Pt₃PdGe₂Si₂ (space group Pm), (001) in-plane biaxial strain of +3% by GGA-PBEsol => a 5.870 Å, unit-cell edge length b 3.703 Å, cell length c 5.837 Å, calculated density 11.69 g cm⁻³, average distance from each atom to its closest neighbor 2.465 Å, distance from germanium to the closest atom in its first coordination shell 2.499 Å